SnSb₂Se₅ [P1] was studied in r2SCAN+rVV10 and r2SCAN (remark: signs depend on the cell's orientation), where its piezoelectric stress coefficient e31 equals -0.06 C m⁻², its piezoelectric stress coefficient e32 equals 0.17 C m⁻², its piezoelectric stress coefficient e33 equals 0.28 C m⁻², its piezoelectric stress coefficient e34 equals -0.02 C m⁻², its piezoelectric stress coefficient e35 equals -0.10 C m⁻² and its piezoelectric stress coefficient e36 equals 0.15 C m⁻². Within r2SCAN + SOC, holes in BiF₅ (bismuth(V) fluoride) [I4/m] (remark: The holes are so heavy that they may hop rather than move in bands, which the calculation assumes) is found to have a Seebeck coefficient S at T = 900 K and doping concentration 1e+18 cm⁻³ of 935 μV K⁻¹, a Seebeck coefficient S at T = 900 K and doping concentration 1e+19 cm⁻³ of 737 μV K⁻¹, a Seebeck coefficient S at T = 900 K and doping concentration 1e+20 cm⁻³ of 538 μV K⁻¹ and a Seebeck coefficient S at T = 900 K and doping concentration 1e+21 cm⁻³ of 340 μV K⁻¹. Within PBEsol + SOC, Y₂Ir₂Cu [Immm] is found to have a resistivity ρ at 300 K of 46 micro-ohm cm. Within r2SCAN + SOC, CaPdBN [P4/nmm] (remark: The undoped crystal's own electrons and holes change the coefficient by 10 μV/K or more up to 10²⁰ per cm³ at 300 K, up to 10²¹ at 600 K and up to 10²¹ at 900 K, and the second set's often at heavier doping and lower temperature too. Those values, of which some even have their sign reversed, hang on the overlap, and on giving electrons and holes the same relaxation time. r2SCAN can close a real gap. HSE06 gives these bands no gap) is found to have an intrinsic thermopower at 300 K with a scattering rate proportional to the density of states of -1 μV K⁻¹, an intrinsic thermopower at 600 K with a scattering rate proportional to the density of states of 11 μV K⁻¹ and an intrinsic thermopower at 900 K with a scattering rate proportional to the density of states of 21 μV K⁻¹. Ba₃SrNb₂O₉ [P6₃/m] was studied in r2SCAN, where its static relative permittivity equals 20. Within HSE06 + SOC, holes in BaSrTiSe4 [P21/m] is found to have a Seebeck coefficient S at T = 900 K and doping concentration 1e+18 cm⁻³ of 716 μV K⁻¹, a Seebeck coefficient S at T = 900 K and doping concentration 1e+19 cm⁻³ of 518 μV K⁻¹, a Seebeck coefficient S at T = 900 K and doping concentration 1e+20 cm⁻³ of 320 μV K⁻¹ and a Seebeck coefficient S at T = 900 K and doping concentration 1e+21 cm⁻³ of 122 μV K⁻¹. Within r2SCAN+rVV10, CsAuTe [Pmma] is found to have a specific heat at constant volume at 298 K of 0.161 kJ/(kg K). Within r2SCAN+rVV10, ZnGa2Te2Se2 [P1] (at 300 K) is found to have a median phonon mean free path for heat conduction of 99 nm, a median group velocity of heat-carrying phonons of 2.0 km/s and a median τph (heat carriers) of 46 ps. Within r2SCAN+U, Cr2SnTeO8 [Cmmm] (remark: without LO-TO splitting) is found to have a highest Γ-point phonon frequency of 777 cm⁻¹. Within r2SCAN, BaAl₄Se₇ [Pc] is found to have a powder SHG coefficient of 7.03 pm/V, a maximum SHG coefficient d for parallel pump and harmonic polarizations of 11.9 pm/V and a Miller's ratio of 0.087 pm/V. Within r2SCAN, CuBeGaSe₃ [Cm] is found to have a Fröhlich coupling constant αh of 0.65 and a Fröhlich coupling constant αe of 0.23. orthorhombic yttrium(III) fluoride was studied in r2SCAN, where its average on-site force constant of Y equals 247 N/m and its average on-site force constant of F equals 113 N/m. CaAg₂ZnF₈ [P-1] was studied in r2SCAN, where its per-axis rms displacement of Ag atoms from equilibrium at 0 K equals 0.040 Å, its per-axis rms displacement of Ca atoms from equilibrium at 0 K equals 0.053 Å, its per-axis rms displacement of Zn atoms from equilibrium at 0 K equals 0.044 Å and its per-axis rms displacement of F atoms from equilibrium at 0 K equals 0.072 Å. Within r2SCAN, ScTaO₄ (scandium orthotantalate) [Pnc2] is found to have an axial strain εa (%) at a volume strain of 1% of 0.36, a Δb/b (%) per 1% ΔV/V of 0.21 and a percent change in lattice parameter c per 1% change in volume of 0.43. ordered Ga₀.₂₅Al₁.₇₅O₃ [R-3] was studied in r2SCAN, where its static relative permittivity equals 10. Within HSE06 + SOC, holes in KP (potassium monophosphide) [P2₁2₁2₁] is found to have a Seebeck coefficient S at T = 900 K and doping concentration 1e+18 cm⁻³ of 744 μV K⁻¹, a Seebeck coefficient S at T = 900 K and doping concentration 1e+19 cm⁻³ of 546 μV K⁻¹, a Seebeck coefficient S at T = 900 K and doping concentration 1e+20 cm⁻³ of 351 μV K⁻¹ and a Seebeck coefficient S at T = 900 K and doping concentration 1e+21 cm⁻³ of 180 μV K⁻¹.